{"formula": "rhombohedral Fe₃Te₈", "sg": "R3̄", "case": "vanadium dopant on a Fe site, 1 in 9", "xc": "HSE06", "net spin magnetisation per cell [μ_B]": 13, "maximum local spin moment [μ_B]": 2.510}
{"formula": "MnNi2", "sg": "I41/amd", "xc": "PET-OMat-S (machine-learned potential)", "average volume per atom [A^3/atom]": 11.6}